When Mn substituting for Cd in cinnabar CdTe (P3121) (16.7% Mn) is calculated with PBEsol, the theoretical energy separation between the highest filled and lowest empty states is 0.000 eV.